Calculated properties

crystal & symmetry & case & functional & result \\
\hline
Ni5Cu & P-6m2 & (11-20) surface, 7.4 Å film & PBEsol & average DOS within approximately ±0.2 eV of the Fermi level 1.529 states/eV per atom; spin polarization P close to the Fermi level -76.69 %; largest local spin magnetic moment μ$_{spin}$ 0.787 μ_B \\
V3W2Mo3 & Immm & (010) surface, 4.4 Å film & PBEsol & average DOS within approximately ±0.2 eV of the Fermi level 1.215 states/eV per atom \\
TiNbAlN & P-6m2 & (11-20) surface, 4.5 Å film & r²SCAN+SOC & average DOS within approximately ±0.2 eV of the Fermi level 0.616 states/eV per atom \\
Zr$_{4}$N$_{5}$ (zirconium nitride) & #87 & (100) surface plane, 7.2 Å film & PBEsol & average DOS within approximately ±0.2 eV of the Fermi level 0.161 states/eV per atom \\
Mo$_{4}$GaGeC$_{2}$ & #187 & - & HISS & average DOS within approximately ±0.2 eV of the Fermi level 0.393 states/eV per atom \\
Zr-Co-Ga compound Zr$_{2}$CoGa$_{3}$ & - & slab model of the (10$\bar{1}$0) surface, about 9 Å thick (on the ordered crystal's own axes), with Si for the outermost Ga & HSE06 & average DOS within approximately ±0.2 eV of the Fermi level 0.579 states/eV per atom \\
NbSi$_{2}$C$_{3}$ & #44 & (100) surface plane, 9.4 Å film & HSEsol & average DOS within approximately ±0.2 eV of the Fermi level 0.215 states/eV per atom \\
InAuZrTe$_{3}$ (indium gold zirconium telluride) & #63 & (010) surface plane, 22.4 Å film & r2SCAN & average DOS within approximately ±0.2 eV of the Fermi level 0.118 states/eV per atom \\